Simulation summary

compound  case  theory  remark  result
Pca2_1 Hf0.5Zr0.5O2 (111) slab in vacuum (8 cation layers)  polar axis c, Hf and Zr in alternate planes, with 4 H2O taken up on each face and 1 × (H⁺ taken off on the positive face and H⁺ added on the negative face) per 45 Å² cell  LDA on r2SCAN+rVV10 geometries  not checked against measurements  surface formation energy (mean of both faces, relative to the crystal and free H2O at 0 K) -0.74 J/m2; energy with respect to the bulk monoclinic (P21/c) phase and isolated H2O at 0 K -87.1 meV per cation; energy of the uncleaved crystal above the bulk monoclinic phase (space group P21/c) 43.3 meV per cation; reaction energy per cell of the bare film taking up H2O (negative when exothermic) -13.715 eV
free-standing (111) slab of cubic (Fm-3m) ZrO2 with 5 cation layers  at -1.5% biaxial strain, bare, held to its symmetry  PBEsol on r2SCAN+rVV10 geometries  not checked against measurements; keeps its phase only while its symmetry is held  surface formation energy (mean of both faces, relative to the equally strained crystal) 0.89 J/m2; E − E_bulk(monoclinic P21/c, unstrained) 393.1 meV per cation; abs(E_vac(top face) − E_vac(bottom face)) 0.00 eV
unsupported c-HfO2(111) film (P-43m, 5 cation layers)  at +1.5% biaxial strain, bare, held to its symmetry  one-shot HSE06 on r2SCAN+rVV10 orbitals and geometries  not checked against measurements; keeps its phase only while its symmetry is held  surface formation energy (mean of both faces, relative to the equally strained crystal) 1.26 J/m2; E − E_bulk(monoclinic P21/c, unstrained) 556.1 meV per cation